optB88-vdW predicts that TlInS in Cmcm (-2.4% biaxial strain in the (001) plane) has a density of states within about 0.2 eV of the Fermi level of 0.188 states/eV per atom. DFT-PBEsol gives orthorhombic Ga2NSb in Pmc2_1 (under 4 GPa pressure) a density of states within about 0.2 eV of the Fermi level of 0.224 states/eV per atom. optB88-vdW predicts that hexagonal AgYAs in P-6m2 has a density of states within about 0.2 eV of the Fermi level of 0.594 states/eV per atom and a mean Fermi velocity of 4.252 10⁵ m/s. SCAN+rVV10 gives hexagonal Cd2Al4Ca3 in P-62m (remark: doubtful) a density of states within about 0.2 eV of the Fermi level of 0.386 states/eV per atom. DFT-PBEsol predicts that tetragonal RhSc2Mg in P4mm (under 6 GPa pressure) has a density of states within about 0.2 eV of the Fermi level of 0.851 states/eV per atom, a mean Fermi velocity of 1.971 10⁵ m/s, a spin polarisation near the Fermi level of 35.70 % and a largest spin moment on one atom of 0.512 μB. AM05 predicts that tetragonal Zn3Au2Nb in P4/mmm has a density of states within about 0.2 eV of the Fermi level of 0.386 states/eV per atom. optB86b-vdW predicts that Heusler Rh2MnSi has a density of states within about 0.2 eV of the Fermi level of 0.526 states/eV per atom, a mean Fermi velocity of 3.745 10⁵ m/s, a spin polarisation near the Fermi level of -0.58 % and a largest spin moment on one atom of 3.593 μB. LAK predicts that CsCl-type FeSi (+1% biaxial strain parallel to (111)) has a density of states within about 0.2 eV of the Fermi level of 0.142 states/eV per atom, an energy relative to the unstrained cell of 2.381 meV/atom and a mean in-plane stress, positive in tension of 3.919 GPa.